Calculated properties

compound; symmetry; case; theory; remark; d_min(Ba–Se), q = +1 [Å]; displacement of Ba from the lattice site in charge state +1 [Å]; d_min(Ba–Se), q = 0 [Å]; displacement of Ba from the lattice site in charge state 0 [Å]
MgZnSe2; P-4m2; Ba on Mg's site, an ordered alloy; r2SCAN+rVV10; this charge state isn't settled; 2.99; 0.57; 3.02; 0.03